First-principles data

crystal; symmetry; theory; V/N [Å3/atom]
Li3Na5O4; P-43m, No. 215; DFT (PBE); 12
Al2ScP3; P-6m2, No. 187; DFT (PBEsol); 17